Computed values

MnFe₂IrO₆ [R3, rhombohedral] was studied in r2SCAN+U, where its density equals 7.18 g/cm³, its energy above competing phases equals 91 meV/atom and its states at Fermi level equals 0.30 per eV per atom.
The (11-20) surface of BaCoPd4 [P-6m2] was studied in DFT-PBEsol, where its work function equals 3.87 eV.
InTiN₂ [R-3m, rhombohedral] was studied in DFT-r2SCAN, where its net moment equals 0.00 μB per atom.
Within DFT-r2SCAN, Ti₂Fe₃IrSi₂ [Pn-3m, cubic] is found to have a largest atomic moment of 1.17 μB, a magnetisation of 0.00 T, a size of the spin polarisation at Fermi level of 0.00 % and a lead of parallel spins over the best other order of -48 meV per magnetic atom.
Within DFT-HSE06, Sc₂IrO₆ [P-31m, trigonal] is found to have a calculated least direct gap of 1.23 eV.
MgV₄Pd₂ [I4/mmm, tetragonal] (double counting: fixed, bands: pbesol, kelvin: 600) was studied in PBEsol+DMFT at 600 K with a fixed double counting, paramagnetic, where its paramagnet's gap by DMFT equals 0.0 eV, its mass enhancement by DMFT equals 1.30, its electronic heat capacity coefficient γ by DMFT, per formula unit equals 19.6 mJ/(mol K²), its paramagnet's largest lasting local moment along one axis by DMFT equals 0.41 μB and its largest instantaneous local moment along one axis by DMFT equals 2.00 μB.
NdCoSi [I41md] was studied in DFT-r2SCAN, where its lead of the best altermagnetic order over the best other equals 0.0 meV per magnetic atom.
Al₂VO₄ [C2, monoclinic] was studied in DFT-HSE06, where its volume equals 9.5 Å³ per atom.
Within r2SCAN+U, YCoB₂O₆ [C2/c, monoclinic] is found to have a net moment of 0.00 μB per atom.
Cu₂ScAlCr₈S₁₆ [P-4m2, tetragonal] was studied in DFT-r2SCAN, where its energy of formation equals -1.11 eV per atom.
The (001) face of Ca₃La₂Fe₂Nb₂As₂N₆S [I4/mmm, tetragonal] was studied in DFT-r2SCAN, where its surface energy equals 0.64 J/m².
Within r2SCAN+U, FeV(BO₃)₂ [P312, trigonal] is found to have an energy of formation of -2.34 eV per atom.
Within r2SCAN+rVV10, IrP₂O₅ [C2/c, monoclinic] is found to have an energy of formation of -1.80 eV per atom.
Within DFT-r2SCAN, ScTa₂Os₅B₂ [P4/mbm, tetragonal] is found to have a shear modulus of 155 GPa and a Young's modulus of 396 GPa.
Within DFT-r2SCAN, Cu3Zn2O5 [C2/m] is found to have a largest atomic moment of 0.57 μB and a magnetisation of 0.00 T.
Within DFT-r2SCAN, Cr3ZnB [Cmcm] is found to have a volume of 11.3 Å³ per atom.
Within DFT-r2SCAN, the (010) surface of Ti5Fe6Ga [Cmmm] (no spin) is found to have a surface energy of 2.75 J/m².
Within DFT-r2SCAN, AlHfBO5 [C2/m] is found to have a calculated least direct gap of 5.60 eV.
Within DFT-HSE06, BaSc₂(SeO₃)₄ [P-1, triclinic] is found to have a calculated least direct gap of 5.61 eV.
Within DFT-r2SCAN, La3Ag3Al2 [Cmcm] is found to have a calculated band gap of 0.00 eV.
Bi₂CoMnO₆ [C2/c, monoclinic] was studied in r2SCAN+U, where its net moment per magnetic atom with spins free to turn equals 3.00 μB.
Within AFQMC on cohesion (with the RPA's size correction), LiSnBr₃ [R3c, rhombohedral] is found to have a cohesive energy by AFQMC of 3.10 eV per atom and a share of the cohesive energy that comes from correlation of 39 %.
pyrite platinum diphosphide was studied in r2SCAN+rVV10, where its density equals 9.16 g/cm³, its energy above competing phases equals -362 meV/atom and its cohesive energy equals 5.20 eV/atom. Experimentally, it has a density of 9.245 g/cm³ (x-ray).
Cr₆Co₃NiSi₂C₂ [R-3m, rhombohedral] was studied in DFT-r2SCAN, where its density equals 7.05 g/cm³, its energy above competing phases equals 15 meV/atom, its cohesive energy equals 4.78 eV/atom and its states at Fermi level equals 0.31 per eV per atom.
Co₁₉NiAl₁₅ [I4, tetragonal] was studied in DFT-r2SCAN (remark: the magnetic order is undecided), where its lead of parallel spins over the best other order equals -1 meV per magnetic atom.
BiMg₂Se₃F [P4/mmm, tetragonal] was studied in r2SCAN+rVV10 (remark: without spin-orbit coupling), where its calculated band gap equals 0.13 eV.
CeScCdH₇ [P1, triclinic] was studied in r2SCAN+rVV10, where its density equals 5.10 g/cm³, its energy above competing phases equals 112 meV/atom, its cohesive energy equals 3.02 eV/atom and its states at Fermi level equals 0.18 per eV per atom.
Within r2SCAN+U, Ge₃MoO₆ [C222₁, orthorhombic] is found to have a volume of 14.9 Å³ per atom.
Within r2SCAN+U, MgMn₂MoO₆ [R3, rhombohedral] is found to have an energy of formation of -2.23 eV per atom.
Within DFT-r2SCAN, MnAl₃N₄ [P3m1, trigonal] is found to have an energy of formation of -1.28 eV per atom.
iridium sesquioxide [Pm, monoclinic] was studied in DFT-r2SCAN, where its energy of formation equals -0.79 eV per atom.
Be₃In₂O₄ [Cmm2, orthorhombic] was studied in DFT-r2SCAN, where its energy of formation equals -2.28 eV per atom.